Simulation summary

[PBE] AlN, neutral N vacancy in a sheet, 32-atom cell, Al-rich: E_form = 3.13 eV
[SevenNet-0 (machine-learned potential)] V2Hf2GeSi in P4mm, neutral H in an interstitial position, 24-atom cell, from the pure elements: E_form = -0.04 eV
[SCAN] InBr in Cmcm, isolated sheet, 2 layers: electron affinity (EA) = 2.93 eV
[r2SCAN+rVV10] Si3GeC4 in Pm-3m (remark: doubtful): density of states N(E) averaged over approximately EF ± 0.4 eV = 0.167 states/eV per atom
[PBE] TaRbCs2O8 in I-42m, As-on-O substitution (7-fold site), 1 in 16: calculated largest energy gap near the Fermi level = 1.649 eV, calculated energy gap between occupied and unoccupied states = 0.910 eV
[PBEsol] ScInGaN3 in P3m1, neutral N interstitial, 24-atom cell: displacement d_max of the most displaced host atom = 0.582 Å
[PET-MAD-S 1.6 (machine-learned potential)] Si6Sn3GeC2 in P3: formation energy from the elements = 0.23 eV per atom
[PBE] Ge3Si3N8 in Pm, Sb-on-Ge substitution (site 3 of 3), 1 in 6: calculated largest energy gap near the Fermi level = 1.600 eV, calculated energy gap between occupied and unoccupied states = 0.000 eV
[PBEsol] In2AsSb in P3m1, (11-20) surface, 4.4 Å film: surface energy = 0.36 J/m^2
[revPBE+D3(BJ)] beta-Li3AsO4, neutral O vacancy (site 1 of 3), 32-atom cell, from the pure elements (remark: doubtful: it includes the strain energy of another functional's geometry): E_form = 3.22 eV
[RPBE] CuCo in P-3m1 (remark: doubtful: it includes the strain energy of another functional's geometry): formation energy from the elements = 0.07 eV per atom
[PBE] Ge7Si in P3m1, neutral Ge vacancy (site 3 of 7), 32-atom cell, Si-rich (remark: doubtful: it includes the strain energy of another functional's geometry): E_form = 2.00 eV